First-principles data

Formula & Space group & Method & Remark & Energy of mixing from CsSrCl3 and CsSrI3 in the P1 structure [meV/atom] \\
\hline
CsSrI2Cl & Pm & PBE & doubtful: the cell and its end members may not have kept one structure & -2.612 \\
tetragonal CsSrICl2 & P4mm & PBEsol & doubtful: it includes the strain energy of another functional's geometry & -13.46 \\